Simulation summary

[HSE] C₂H₈CuMoN₂O₄ (P2₁/c, monoclinic): computed band gap of the monolayer = 3.91 eV
[HSE] Eu2GeI6 (P-31m): computed band gap of the monolayer = 3.29 eV